First-principles data

a calculation of effective masses (r²SCAN on HSE06's structure, without spin-orbit coupling) predicts that Cs2F6Ge in Fm-3m (remark: or more) has a density of states effective mass of holes m_dh of 50.00 mₑ, a ⟨m_h*⟩ of 50.00 mₑ, a lowest hole effective mass in any crystal direction of 50.00 mₑ and a largest principal effective mass of holes of 50 mₑ.